Crystal & Case & Functional & Remark & Result \\
\hline
a free-standing (011) film of 8 cation layers cut from monoclinic (P21/c) ZrO2 & with 4 H2O taken up on each face per 38 Å² cell & r2SCAN on r2SCAN+rVV10 geometries & the same calculation in r2SCAN+rVV10 missed its lab check & γ$_{surf}$ (mean of both faces, relative to the crystal and free H2O at 0 K) -0.52 J/m²; total-energy change on adsorption per H$_{2}$O added to the pristine slab (negative if stabilizing) -1.251 eV \\
Ru solute at the Σ5(210)[001] STGB in fcc Cu & Cu substitutional site, 1.1 Å off the boundary plane, 1 solute/0.86 nm² & r2SCAN meta-GGA & this method missed its lab check & E$_{seg}$ relative to a substitutional site in bulk Cu (negative if bound) 0.34 eV \\
the gas-phase ion-pair formation e⁻ + IrCl(CO)2 → IrCl(CO)⁻ + CO⁺ + e⁻ & - & PBE0-D3(BJ)//ωB97X-D3(BJ) & not checked against measurements & reaction threshold energy from thermochemistry at 0 K 13.50 eV \\
organosilicate glass (SiCOH) with CH3/Si = 1/3 (Si$_{30}$C$_{10}$O$_{55}$H$_{30}$ model) & one Kr atom, most stable site in a single supercell, center 3.22 Å from the nearest unperturbed host atom, shortest guest–host distance d(Kr–H) = 3.28 Å & rev-vdW-DF2 on r2SCAN+rVV10 geometries & not checked against measurements; the glass is a bond-switching model & incorporation energy relative to the isolated gas species (negative if bound) -0.32 eV \\